First-principles data

When VSn3S8 (P2/m) is calculated with PBEsol, the magnetic moment per atom is 0.06 μB/atom.

We ran r2SCAN on Fe2PtPd (Cmmm) (at a pressure of 6 GPa) and found that its magnetic moment per atom is 1.71 μB/atom.

We ran r2SCAN on Li2Fe3AsO8 (R-3m) and found that its magnetic moment per atom is 0.36 μB/atom.

We ran LDA+U on trirutile Cr2TeO6 ((001)-plane biaxial strain: -0.75%) (remark: not the ground state) and found that its magnetic moment per atom is 0.67 μB/atom.

When TiNiCuAl (P4mm) is calculated with WC, the magnetic moment per atom is 0.13 μB/atom.

We ran PBE on Ti2CoP2 (P63/mmc) and found that its magnetic moment per atom is 0.08 μB/atom.

When CoAgAl (Pm) (at 2.5 GPa) is calculated with PBE, the magnetic moment per atom is 0.31 μB/atom.

We ran AM05 on ScBiFe2O6 (R3) (ferromagnetic (0001) planes stacked antiferromagnetically) and found that its magnetic moment per atom is 0.00 μB/atom.